Task: estimate the r2SCAN result for the (1 0 0) surface of NiBe₃ (space group Pmma) (remark: on the second side of (100), nearest to Be).
Answer: energy of dissociatively adsorbed H₂S with adjacent fragments, using the r²SCAN functional -1.54 eV